First-principles data

r2SCAN+rVV10 predicts that wurtzite AlN with hafnium substituted on 6.25% of cation sites and a compensating cation-vacancy concentration of 2.08% of cation sites (stress-free, one quasi-random Al44Hf3N48 cell, single domain) (remark: this method missed its lab check) has a piezoelectric modulus d33 of 7.0 pm/V, a piezoelectric modulus d31 of -2.6 pm/V, a piezoelectric modulus d15 of -2.9 pm/V and a film piezoelectric modulus d33,f under substrate clamping, along c of 5.22 pm/V.
PBE0-D3(BJ)//ωB97X-D3(BJ) gives gaseous Pt(PF3)3 (name: tris(trifluorophosphine)platinum) (remark: not checked against measurements) a vertical ionization potential of 9.56 eV, an adiabatic ionisation energy of 8.33 eV, a VEA of 1.32 eV, an adiabatic electron affinity EA_ad of 1.75 eV and an anion vertical detachment energy of 2.11 eV.
DFT-r2SCAN predicts that an O atom (bonded to 2 In, 1 Ga and 1 Zn; 3.63 Å from the defect) at an O vacancy (charge 0; the missing O was bonded to 3 In and 1 Ga; nearest metals Ga at 1.8 Å, In at 2.0 Å, In at 2.3 Å, In at 2.6 Å and Ga at 3.6 Å) in non-crystalline InGaZnO4 (remark: not checked against measurements; a learned potential made the glass; it may ionize in a larger cell; with the core hole its sign may differ) has an O 1s binding energy shift in the initial-state approximation, relative to the O mean in the pristine film of 0.02 eV and an initial-state chemical shift of the O 1s XPS binding energy from the same atom's defect-free value of 0.07 eV.
ωB97X-D3(BJ) gives gaseous ZnH(vinyl)⁻ (doublet, anion of: hydrido(vinyl)zinc) (remark: more diffuse functions might bind the anion more; the ion is at best metastable) a zero-point energy of 1.224 eV, an ω_min (harmonic) of 110 cm-1 and a maximum harmonic wavenumber ν̃_max of 3139 cm-1.
ωB97M-V without VV10//ωB97X-D3(BJ) gives gaseous TeO2Br (name: bromodioxotellurium) (remark: not checked against measurements) an isotropic static electronic polarizability of 11.4 Å³.
DFT-r2SCAN gives an O_i-H_i pair in monoclinic HfO2 (in its lowest form at each charge) (remark: the pair may not be bound; the supercell may bias an open shell's anisotropy; not checked against measurements) a dΔE_f/dε for (001) in-plane biaxial strain (positive in tension), q = +2, εF = 0 at the VBM of -84 meV/% and a slope of defect formation energy vs. tensile strain, uniaxial stress along [100], charge +2, Fermi level at the valence band edge of -4 meV/%.
ωB97M(2) with measured sublimation enthalpies and rev-vdW-DF2's formation energy of the solid gives the reaction 1/2 [NiCl2]2(g) + 5/6 Si3H8(g) → NiSi2(s) + 1/2 SiCl4(g) + 10/3 H2(g) (remark: the same calculation in ωB97M-V missed its lab check) a ΔH_rxn(298 K) of -3.64 eV.
r2SCAN+rVV10 predicts that one Sn atom on a freestanding ML h-BN membrane with a single N-site vacancy (V_N) (where it lands from above) has a q_Bader(Sn) of 0.25 e, a site-projected moment of Sn (Hirshfeld scheme) of 0.43 μ_B, a total magnetic moment of 1 μ_B and a nearest-neighbor Sn–B distance of 2.28 Å.